Computed values

At the HSE level, TlZnF₃ (space group Pm-3m) shows a calculated band-gap energy of 5.06 eV.
According to HSEsol, KCa₇Sn₄Se₁₆ (space group C2/m) has a calculated band-gap energy of 0.00 eV.
At the r²SCAN+rVV10 level, HgBe₂Te₃ (space group Cc) shows a calculated band-gap energy of 1.63 eV.
According to an optimally tuned hybrid with spin-orbit coupling, LaGeBO5 (space group P3121) has a calculated band-gap energy of 6.93 eV.